Within r²SCAN, a randomly substituted solid solution of Zr0.938Ni0.062O2 (space group P2_1/c, No. 14) is found to have an atomic volume of 11.7 A^3/atom.
A randomly substituted solid solution of Zr0.233Ti0.767N (space group Fm-3m, No. 225) was studied in r²SCAN, where its atomic volume equals 10.1 A^3/atom.
BaZn (space group R-3m, No. 166) was studied in r2SCAN+rVV10, where its atomic volume equals 38.9 A^3/atom.
A randomly substituted solid solution of Sr2Ru0.467Rh0.533O4 (space group I4/mmm, No. 139) was studied in r²SCAN, where its atomic volume equals 13.8 A^3/atom.
A randomly substituted solid solution of MoS0.233Te1.767 (space group P6_3/mmc, No. 194) was studied in r2SCAN+rVV10, where its atomic volume equals 25.0 A^3/atom.
Within r²SCAN, a randomly substituted solid solution of Nb0.75Cr0.25B2 (space group P6/mmm, No. 191) is found to have an atomic volume of 9.0 A^3/atom.
Sc4C3 (space group I-43d) was studied in r²SCAN, where its atomic volume equals 13.3 A^3/atom.
Within r2SCAN+rVV10, a randomly substituted solid solution of Ga0.889Al0.111Sb (space group F-43m, No. 216) is found to have an atomic volume of 28.5 A^3/atom.
Within r2SCAN+rVV10, Ge2Te3 (space group R-3m) is found to have an atomic volume of 27.6 A^3/atom.
A randomly substituted solid solution of Pb0.933Cr0.067Te (space group Fm-3m, No. 225) was studied in r2SCAN+rVV10, where its atomic volume equals 33.5 A^3/atom.
B2CNi2Th (space group I4/mmm, No. 139) was studied in r²SCAN, where its atomic volume equals 11.4 A^3/atom.
CdIn4P4Se (space group R3m, No. 160) was studied in r2SCAN+rVV10, where its atomic volume equals 26.0 A^3/atom.
Within r²SCAN, a random alloy of Ni2.25Fe0.75Ge (space group Pm-3m) is found to have an atomic volume of 11.4 A^3/atom.
Within r2SCAN+rVV10, BiPaSe4 (space group P2/m, No. 10) is found to have an atomic volume of 30.6 A^3/atom.
MnF5 (space group Pnma) was studied in r2SCAN+rVV10, where its atomic volume equals 12.9 A^3/atom.
A random alloy of AlNb0.25Ta0.75O4 (space group C2/m) was studied in r²SCAN, where its atomic volume equals 11.8 A^3/atom.